1. LaCu₁₅CdZn₈Ge₇S₃₂ (space group P4̄): r²SCAN volume 19.1 Å³/atom